Crystal  Space group  Theory  Remark  Energy of formation [eV per atom]
Cs4CuKO2Se  P4/mmm  MACE-MPA-0+D3(BJ) (machine-learned potential)  -  -1.12
Co3InN  Pm-3m  rMS-RPBEl  doubtful  0.04
W3TaN4  Pm  DFT (PBEsol)  -  -0.35
Pb2SnTe4Zn  Pm  DFT (PBEsol)  -  -0.21
Al2ZnZr  P4/mmm  r2SCAN meta-GGA  -  -0.52
BaHfS3  C2/m  PET-OMAD-S (machine-learned potential)  -  -1.85
AlLu2Si2  Immm  r2SCAN meta-GGA  -  -0.74
OPd2S  Fmmm  DFT (PBEsol)  -  -0.40
CGeV2  R3m  SG4  -  -0.59
Lu3MgO  Pmmm  rVV10  doubtful: it includes the strain energy of another functional's geometry  -1.13
CdHf3N4  Pm-3m  PET-MAD-S 1.6 (machine-learned potential)  -  -1.36
Ru3Ta4W2  P-3m1  DFT (PBEsol)  -  -0.12